Simulation summary

With DFT (r2SCAN), we obtain for cubic ReO3 (Pm-3m) a unit-cell parameter a of 3.746 Å. Experiment gives ReO3 (Pm-3m) a = 3.734 Å (simple cubic).
With DFT (r2SCAN), we obtain for wurtzite GaN with 18.8% Mg on the cation sublattice compensated by V_N on 6.25% of N sites (stress-free, one quasi-random Ga39Mg9N45 cell) (remark: not checked against measurements) an a lattice parameter of 3.243 Å and a unit-cell parameter c of 5.227 Å.